First-principles data

At the MACE-MPA-0 (machine-learned potential) level, Sr2As2O2Te2Se (C2/m) (remark: doubtful: the cell and its end members may not have kept one structure) shows an energy of mixing ΔE_mix (reference states: Sr2As2O2Te3 and Sr2As2O2Se3, both in space group C2/m) of -12.00 meV per atom.